DFT results

formula & space group & functional & remark & result & observed \\
\hline
monoclinic Gd$_{4}$Al$_{4}$O$_{11}$ & Pm, monoclinic & HSE06 & - & calculated minimum vertical gap between the valence and conduction bands 2.52 eV; calculated band gap with SOC 2.23 eV & - \\
monoclinic lutetium pyrogermanate (Lu$_{2}$Ge$_{2}$O$_{7}$) & C2/m, monoclinic & HSE06 & - & calculated minimum vertical gap between the valence and conduction bands 5.74 eV; calculated band gap with SOC 5.74 eV; density 6.71 g/cm3; formation energy with respect to competing phases -24 meV atom⁻¹ & - \\
rhombohedral Cu$_{2}$SnBr$_{6}$ & R$\bar{3}$, rhombohedral & HSE06 & - & calculated minimum vertical gap between the valence and conduction bands 1.68 eV; density 4.25 g/cm3; formation energy with respect to competing phases 42 meV atom⁻¹ & - \\
orthorhombic CsErZnTe$_{3}$ & Cmcm, orthorhombic & HSE06 & 4f levels left out & calculated minimum vertical gap between the valence and conduction bands 2.10 eV & band gap 2.12 eV (orthorhombic, approximate) \\